Calculated properties

[r²SCAN with HSE06 band edges] AlN, Si atom occupying an Al lattice site (Si(Al)) (remark: this method missed its lab check): highest stable charge q = 1 e, lowest stable charge state = 0.00 e
[r²SCAN on HSE06 geometries] monoclinic Ga₂O₃, C atom occupying an O lattice site (C(O)), charge +3, spin 1/2, on the O site with 3 Ga at a mean 1.91 Å, about C1 symmetry, nucleus: C with 2 O at 1.37 to 1.40 Å and 1 Ga at 2.01 Å, part of the defect and with the most spin (remark: this charge is never the stable one; in a test radical the isotropic part was over 25% off the all-electron value): ¹³C Fermi contact term a = 187 MHz, ¹³C anisotropic hyperfine parameter b (A∥ = a + 2b) = 72.5 MHz
[r²SCAN+rVV10] 1,3-dimethylimidazol-2-ylidene adsorbed on 4H-SiC(0001), with one OH on each top Si atom, non-dissociative adsorption, θ = 1.02 nm⁻² (remark: an idealized termination; at best metastable, as a reacted form is lower in r2SCAN+rVV10): net Bader charge of the adsorbate = 0.13 e, shift in the local vacuum level above the surface upon adsorption = -1.00 eV
[scalar-relativistic Hartree-Fock] an isolated pair of neutral Mn and Pb atoms, lowest electronic state found, head-on collision, by centre-of-mass energy (remark: not checked against measurements): distance of closest approach at 1000 eV = 0.660 Å, distance of closest approach at 3000 eV = 0.4779 Å
[HSE] N vacancy close to the Si₃N₄/Al₀.₂₅Ga₀.₇₅N interface for the two polar orientations of Al₀.₂₅Ga₀.₇₅N, d = 0.8 Å from interface 2 into Al₀.₂₅Ga₀.₇₅N, (000-1) N-face of Al₀.₂₅Ga₀.₇₅N abutting Si₃N₄, NN: 3 Ga + 1 Si (remark: one site in one model): net spin magnetic moment in charge state +1 = 0.00 μB, shortest interatomic distance across the vacant site, Si-Ga, for charge state q = +1 = 2.84 Å
[BEEF-vdW on rescaled rev-vdW-DF2 geometries] a layer of atomic H on the Cu(111) surface, 9.9 H atoms/nm² (remark: the same calculation in rev-vdW-DF2 missed its lab check on pure metals): mean adsorption energy per H atom (H taken from gaseous ½ H2, negative if exothermic) = 0.00 eV
[transition-state theory on optB88-vdW//r²SCAN+rVV10] a-SiO₂ with an OH site density of 4.1 sites/nm², reaction Ru(tmm)(CO)3 → Ru(tmm)(CO)2* + CO (Ru(tmm)(CO)3 = tricarbonyl(trimethylenemethane)ruthenium) at a full inhibitor layer of 1,2,4-triazole (bound by triazole + OH* → C2H2N3* + H2O; 3.4 per nm²), less one molecule per cell,, lateral cell area 1.45 nm², under 10 Pa of gas (remark: not checked against measurements; one patch of a glass that a learned potential made; the slab has a lower form; with estimated vibrations): lg(r_net / s⁻¹) per site, competing pathways excluded, T = 150 °C = -14.5, lg(r_net / s⁻¹) per site, competing pathways excluded, T = 250 °C = -12.1, lg(r_net / s⁻¹) per site, competing pathways excluded, T = 350 °C = -10.4
[r²SCAN with semicore states] non-crystalline In–Ga–Zn oxide with [In]:[Ga]:[Zn] = 3:2:1, O atom (bonded to 2 Ga and 1 Zn at 1.79 to 2.06 Å), pristine structure from quench run 2 (remark: such values missed their lab check; a learned potential made the glass): nuclear quadrupole coupling constant C_Q of ¹⁷O = 4.02 MHz
[r²SCAN+rVV10 on rescaled rev-vdW-DF2 geometries] substitutional Br on one Si site 1.4 Å below the Si-terminated NiSi₂(111) surface, Br moves off-site on relaxation (remark: the same calculation in rev-vdW-DF2 missed its lab check on pure metals; metastable, as the impurity lies over 1 eV lower away from the site): substitutional formation energy E_f (μ_Br from gaseous HBr minus 1/2 H₂, μ_Si from bulk solid Si) = 3.56 eV, seg. energy (ref. like site at depth 4.6 Å, negative favors this site) = -0.37 eV
[r²SCAN+rVV10//rev-vdW-DF2] SiF₃I/t-MoSi₂(112) (Si-terminated) (remark: the same calculation in rev-vdW-DF2 missed its lab check): adsorption energy, with more negative values meaning stronger binding = -0.40 eV, formation energy relative to HF(g), SiH₄(g), HI(g) and H₂(g) = -5.13 eV
[r²SCAN on r²SCAN+rVV10 geometries] free-standing (111) slab of polar orthorhombic (Pca21) ZrO₂ with 5 cation layers, polar c axis, coverage of 1 H₂O per 46 Å² on each face (remark: not checked against measurements; it may have no barrier to the lower form; sensitive to the arrangement of H; only metastable): vacuum level offset ΔE_vac (positive polar face minus negative polar face) = -1.55 eV
[r²SCAN+rVV10 with HSE06 band edges] 2H-MoSe₂, Cr atom occupying a Mo lattice site (Cr(Mo)) (remark: a lower state may be missing; less sure for a partly filled d or f shell; this method missed its lab check): trap level Et − Ev (0/1-) = 0.94 eV, trap depth Ec − Et (0/1-) = 0.45 eV
[HSE] m-HfO₂, N atom occupying an O lattice site (N(O)), O site, CN = 3 (Hf), d_avg = 2.08 Å, M = 1 μB (q = +4), 0 μB (q = +3), metastable at q = +4 (remark: it has rearranged away from the named sites; one charge is never the lowest (negative U); the host also self-traps holes; such barriers missed their lab check, and real ones can be far lower): classical barrier for hole capture at charge state +3 (configuration-coordinate diagram) = 0.01 eV, Marcus barrier for valence-band hole capture by the +3 charge state = 0.01 eV
[harmonic transition-state theory on optB88-vdW//rev-vdW-DF2] dissociation of adsorbed CH₃NH₂ into adsorbed CH₃ and NH₂ on the Si-terminated NbSi₂(10-12) surface (remark: the same calculation in rev-vdW-DF2 missed its lab check on barriers; the surface itself rearranges): log10 of the forward rate constant in s⁻¹ at 200 °C = -1.6, log10 of the forward rate constant in s⁻¹ at 300 °C = 1.2, log10 of the forward rate constant in s⁻¹ at 400 °C = 3.2
[r²SCAN] InGaZnO₄ (amorphous), Zn atom (bonded to 4 O; to 5 O without the defect; 2.35 Å from the defect) at an O vacancy (charge +2; the missing O was bonded to 1 In and 2 Zn; nearest metals In at 2.2 Å, Zn at 2.4 Å, Zn at 2.5 Å, Ga at 2.7 Å and Ga at 2.8 Å) (remark: not checked against measurements; a learned potential made the glass; without the cell's charged background, about 0.2 eV higher per unit of positive charge; with the core hole its sign may differ): initial-state contribution to the Zn 1s binding energy shift from the average over Zn atoms in the defect-free film = 0.48 eV, change in the atom's initial-state Zn 1s binding energy on introducing the defect = 0.51 eV
[DD-RSH-CAM] rutile TiO₂, Cr atom occupying a Ti lattice site (Cr(Ti)): Cr–O nearest-neighbour bond length for charge +2 = 1.61 Å, magnitude of the Cr displacement from its lattice site for defect charge +2 = 0.29 Å, Cr–O nearest-neighbour bond length for charge +1 = 1.60 Å, magnitude of the Cr displacement from its lattice site for defect charge +1 = 0.25 Å, Cr–O nearest-neighbour bond length for charge 0 = 1.88 Å, magnitude of the Cr displacement from its lattice site for defect charge 0 = 0.01 Å
[LAK on r²SCAN geometries] amorphous oxide of Ga and Zn in the atomic ratio 1:2, Zn atom (neighbours O at 1.90, 1.93, 2.05 and 2.24 Å; nearest metal Ga at 3.17 Å; 2.8 Å from the defect) at interstitial H (charge 0; as H on metal; nearest metals Zn at 1.9 Å, Zn at 1.9 Å, Zn at 2.8 Å, Ga at 2.9 Å and Ga at 3.4 Å) (remark: a learned potential made the glass; the structure isn't a minimum in HSE06; the isotropic part lacks core polarization; this form is never the stable one in HSE06): A_iso(⁶⁷Zn) = -5.1 MHz, ⁶⁷Zn hyperfine principal value (smallest in magnitude) = -4.9 MHz, intermediate-magnitude ⁶⁷Zn A-tensor principal component = -5.0 MHz, zinc-67 principal hyperfine parameter A of largest magnitude = -5.2 MHz
[transition-state theory on r²SCAN+rVV10] a-Al₂O₃ with an OH site density of 7.2 sites/nm², reaction O-H* + Mo(NtBu)2(NMe2)2 → O-Mo(NtBu)2(NMe2)* + HNMe2 (Mo(NtBu)2(NMe2)2 = bis(tert-butylimido)bis(dimethylamido)molybdenum) at a full inhibitor layer of aniline (bound by aniline + OH* → C6H6N* + H2O; 4.5 per nm²), less one molecule per cell,, lateral cell area 1.11 nm², under 10 Pa of gas (remark: not checked against measurements; crowded by its periodic images; from a constrained structure, not a true saddle; one patch of a glass that a learned potential made; the slab has a lower form; with estimated vibrations): log10 of the forward prefactor in s⁻¹ at 250 °C, with the adsorbed state as the initial state = 10.2, log10 of the first-order rate constant for reaction of the adsorbed species, in s⁻¹, at 250 °C = -49.8
[ωB97M-V//ωB97X-D3(BJ)] reactant complex of the gas-phase reaction CH3C(O)OH + Si(OCH3)(OSiH3)3 → CH3OH + Si(OSiH3)3(OC(O)(CH3)), singlet; second reactant: a molecular model of a methoxy group; surface modeled: silica (remark: not checked against measurements): enthalpy minus the summed enthalpies of the isolated reactants, all at 298 K = -46.4 kJ mol⁻¹
[r²SCAN+rVV10] Ru(0001) with adsorbed TiF₄ and no other surface species or termination layer, non-dissociative adsorption, θ = 0.99 nm⁻²: net Bader charge of the adsorbate = -0.62 e, adsorbate-induced work-function shift, Δφ = 0.46 eV
[r²SCAN] tin-doped InP (F-43m) with a dopant concentration of 6.1×10²⁰ atoms/cm³ (3.12% of the indium replaced), dopants: neutral and periodic, lattice: undoped r2SCAN+rVV10, site symmetry: -43m (remark: not checked against measurements): average Sn nearest-neighbor distance = 2.575 Å, Sn offset from the regular lattice position = 0.00 Å, ⟨dNN⟩ of the replaced atom in the pure host = 2.549 Å
[ωB97M-V//ωB97X-D3(BJ)] gas-phase dissociation B(tBu)Cl2⁻ → B(tBu)Cl + Cl⁻ (remark: not checked against measurements): dissociation energy D_0 = 1.84 eV
[transition-state theory on r²SCAN+rVV10] amorphous carbon-doped silicon oxide (SiCOH) with a methyl/Si molar ratio of two thirds (represented by Si₂₇C₁₈O₄₅H₅₄), one HF molecule, at the migration bottleneck of one glass model, centred 1.93 Å from the nearest atom before gas insertion, tightest contact 2.10 Å from guest H to host H (remark: not checked against measurements; the glass is a bond-switching model; may hold only below about 10^3 Pa; the gas only turns or shifts at the saddle; uncertain by an order of magnitude or more; a real film may be far more permeable): log10 of that cell's dilute-gas permeability in mol/(m s Pa) at 25 °C = -10.1
[HSE06-D3(BJ)//r²SCAN+rVV10] clean Ge(001)-(2×1) surface, reaction GeH4(g) → GeH3* + H* (dissociative adsorption) at neighbouring atoms of two dimers in one row (bare Ge and bare Ge), lateral cell area of 2.56 nm² (remark: not checked against measurements): ΔE_ads before reaction (negative if bound) = -0.50 eV, reaction energy from separated reactants to product = -1.49 eV
[DD-RSH-CAM] monoclinic As₂Se₃, Ge atom occupying an As lattice site (Ge(As)), site 4e (3 × Se, mean bond length 2.42 Å) (remark: this method missed its lab check): trap level Et − Ev (1+/1-) = 0.91 eV, trap depth Ec − Et (1+/1-) = 1.27 eV
[r²SCAN+rVV10 on rescaled PBEsol geometries] NiAl (Pm-3m, No. 221), step edge parallel to [001] between (110) terraces, non-reconstructed, one atomic layer in height (remark: not checked against measurements; fitted to a few narrow terraces): inverse-square step repulsion constant A (A/w² contribution to the step energy per length at separation w) = 563 meV Å
[ωB97X-D3(BJ)] bimolecular gas-phase insertion step SiH₂ + SiCl(CH₃)₃ → CH₃Si(CH₃)₂SiH₂Cl: S(TS) − S(separated reactants) at 298 K and 1 bar on the singlet spin surface = -159.6 J/(mol K), vibrational zero-point component of Δ‡H on the singlet PES referenced to the separated reactants = 11.1 kJ mol⁻¹
[r²SCAN+rVV10] wurtzite GaN alloyed with La at 8.33% of the cation sites, (0001) growth plane, 0% biaxial strain, disorder represented by a single quasi-random Ga₄₄La₄N₄₈ supercell (remark: not checked against measurements): piezoelectrically stiffened longitudinal sound velocity along the c axis = 7.46 km/s
[r²SCAN] amorphous In-Ga-Zn oxide (In:Ga:Zn = 3:1:1), O atom (bonded to 2 In and 2 Zn at 2.08 to 2.13 Å), defect-free, quenched sample 4 (remark: such values missed their lab check; a learned potential made the glass): nuclear quadrupole coupling constant C_Q of ¹⁷O = 4.26 MHz, asymmetry parameter η of the electric field gradient tensor = 0.05
[r²SCAN-D4/SMD//B3LYP-D4] Si–N bond cleavage in Si(OH)₃-NHSiH₃ (a silicon nitride cluster model) by OH⁻ with N(CH₃)₄⁺ in aqueous solution, 3 additional explicit water molecules, 1 M preassociated etchant, associative pathway (remark: this method missed its lab check): ΔG(separated reactants → reactant complex) at 25 °C = -25.3 kJ mol⁻¹, G(TS1) − G(separated reactants) for Si–O formation at 25 °C = 30.2 kJ mol⁻¹, free-energy difference at 25 °C (first intermediate, an adduct, minus separated reactants) = 4.0 kJ mol⁻¹, Gibbs free energy change from the isolated reactants to the second transition state (hydrogen transfer) at 25 °C = 29.7 kJ mol⁻¹, ΔG(IM2) relative to isolated reactants (adduct, T = 25 °C) = 25.8 kJ mol⁻¹, relative Gibbs energy of the post-reaction complex (25 °C, separated reactants as zero) = -49.1 kJ mol⁻¹
[ωB97M-V//ωB97X-D3(BJ)] gas-phase ion-pair formation e⁻ + Si(OMe)3(O2CH) → Si(OMe)2(O2CH)⁺ + OCH3⁻ + e⁻ (remark: not checked against measurements): 0 K thermochemical threshold energy = 9.44 eV
[HSE06 on r²SCAN+rVV10 geometries] Pca2₁ Hf₀.₅Zr₀.₅O₂ with 3.12% Mg on cation sites, compensated by vacancies on 1.56% of O sites, +2% biaxially strained (111) film, disorder represented by a single Zr₁₆Hf₁₅MgO₆₃ SQS, concerted polarization flip along the tetragonal pathway: computed bandgap energy (at the transition state) = 5.60 eV